Computed values

## CuAl0.25Ga0.75S2 (I-42d), random alloy
DFT-r2SCAN results
volume: 18.5 Å³/atom

## C8H6Cl2O4 (Pnma, orthorhombic)
r2SCAN+rVV10 results
volume: 10.7 Å³/atom